crystal  symmetry  system  method  remark  work function φ [eV]
PdCu3  P63/mmc  (0001) surface, 8.4 Å film  HISS  -  4.8
tetragonal Ag2Al(101)  P4/nmm, no. 129  11.1 Å film  AM05  -  4.0
monoclinic Ta2Mo(100)  C2/m, no. 12  16.0 Å film  r²SCAN+SOC  -  3.9
tetragonal MgLa2(110)  P4/mmm, no. 123  7.9 Å film  r²SCAN+SOC  -  3.1
Ni2Ga2Al  -  (11-20) slab, about 8 Å thick (on the ordered crystal's own axes), with Si for the outermost Al  DFT-r2SCAN  -  4.9
CrIr4  -  (110) slab, about 8 Å thick ({210} on the underlying cubic axes), with Co for the outermost Ir  SCAN+rVV10  doubtful  4.8
marcasite-type RuN2(001)  -  4.0 Å film  optPBE-vdW  -  4.1
tetragonal BaMg2AgSi(100)  I4mm, no. 107  6.8 Å film  HSEsol  -  3.5